{"formula": "PH3 adsorbed on bare C54-TiSi2(001)", "case": "coverage 0.64 per nm², intact", "xc": "optB88-vdW", "remark": "the thin slab distorts; the surface is metastable, as it has a lower form; at best metastable, as a reacted form is lower in r2SCAN+rVV10", "min. d(P–Ti), adsorbate P to surface Ti [Å]": 2.58}